Calculated properties

Task: estimate the hybrid DFT (HSE06) result for an aluminum dopant on a boron site neighboring a nitrogen-on-boron antisite (Al_B–N_B) in h-BN (space group P6_3/mmc, #194) (remark: some electrons of Al_B–N_B(-2) may be the host's own; the host may rearrange around Al_B–N_B(-2); shallow levels aren't counted).
Answer: lowest stable net charge -2 e